Computed values

With HSE06, we obtain for the Y-Ag-In compound Y₄AgIn (space group P4/mmm) a computed bandgap energy of 0.00 eV.

With DD-r2SCANH, we obtain for the cadmium gallium oxide Cd₂Ga₂O₅ (space group R3m) a computed bandgap energy of 1.91 eV.

With HSE06, we obtain for BrClNa₂ (space group Cmmm) a computed bandgap energy of 5.62 eV.

Calculations on ZrO2 (space group P42/nmc) with LDA yield a computed bandgap energy of 4.04 eV. In experiments on it, the band gap is 5.8 eV (tetragonal).

Calculations on the Mg-Pt-Cu compound Mg₂PtCu (space group Fm3̄m) with HSE12s yield a computed bandgap energy of 0.00 eV.

Calculations on the Ti-Nb-Mo-Ir compound TiNbMoIr (space group F4̄3m) with PBEsol yield a computed bandgap energy of 0.00 eV.

Calculations on FNaO₄SZn (space group C2/c) with evGW@r2SCAN yield a computed bandgap energy of 8.81 eV.

Calculations on B-Nb₂O₅ (space group C2/c) with HSE06 yield a computed bandgap energy of 4.07 eV. Experimentally, Nb2O5 (phase not stated) has a band gap of 3.4 eV (n-type).

With HISS, we obtain for the Mo-Pt compound MoPt₂ (space group Immm) (biaxial ε∥ = -0.8%, (100) plane) a computed bandgap energy of 0.00 eV.

With PBEsol, we obtain for Pd₃Se₅Te (space group R3) a computed bandgap energy of 0.00 eV.

With HSE06, we obtain for the magnesium zinc fluoride MgZn₂F₆ (space group P3̄1m) (at 16 gigapascals) a computed bandgap energy of 7.42 eV.

With HISS, we obtain for Ga₂SSe₂ (space group I4₁md) a computed bandgap energy of 3.25 eV.

With HSE03, we obtain for the strontium iron sulfide SrFe₂S₄ (space group I4/m) a computed bandgap energy of 2.33 eV.

Calculations on the silver titanium sulfide Ag₄TiS₄ (space group I4̄2m) with HSE06 yield a computed bandgap energy of 2.18 eV.

With PBEsol, we obtain for the Ti-Nb-W-Ag compound TiNbWAg (space group Pmmm) (in the TiNbWRu lattice) a computed bandgap energy of 0.00 eV.

With DSH, we obtain for the rubidium silver antimonide Rb₃Ag₃Sb₂ (space group R3̄m) a computed bandgap energy of 2.13 eV.

With HSE06, we obtain for Au₄KRbTe₄Tl₂ (space group C2/m) a computed bandgap energy of 0.00 eV.

With r2SCAN, we obtain for Re₂S₇SeW₂ (space group P3m1) a computed bandgap energy of 0.00 eV.

With HSE06, we obtain for TaPtS3Se (space group P3m1) a computed bandgap energy of 0.00 eV.

Calculations on CsKLa2O4 (space group P-6m2) with DD-RSH-CAM yield a computed bandgap energy of 5.73 eV.

With GW (G0W0 from PBE), we obtain for LiBiS2 (space group R-3m) (+0.75% biaxial strain in the (0001) plane) a computed bandgap energy of 1.94 eV.

With DD-PBE0, we obtain for the cesium potassium palladium bromide CsKPdBr₄ (space group I4̄m2) a computed bandgap energy of 4.61 eV.

With GW (G0W0 from r2SCAN), we obtain for SrLiSb (space group P-6m2) a computed bandgap energy of 1.10 eV.

Calculations on the Cu-Ni-Sn compound CuNiSn₄ (space group P4/mmm) with r2SCAN yield a computed bandgap energy of 0.00 eV.